Ru<sub>3</sub>Rh<sub>3</sub>Co (11-20) (R3m), 6.6 Å thick film by PBEsol -> density of states within about 0.2 eV of the Fermi level 1.382 states/eV per atom, spin polarisation near the Fermi level -5.27 %, largest spin moment on one atom 1.946 μB
NiAl2 (C2/m), (100) surface, 19.3 Å film by PBEsol (remark: doubtful) -> density of states within about 0.2 eV of the Fermi level 0.488 states/eV per atom
Ag2Cu5 (I4/mmm), (001) surface, 11.9 Å film by vdW-DF2 -> density of states within about 0.2 eV of the Fermi level 0.295 states/eV per atom
RuPtNi2Al2 (P4mm), (110) surface, 9.9 Å film by HSE06 -> density of states within about 0.2 eV of the Fermi level 0.520 states/eV per atom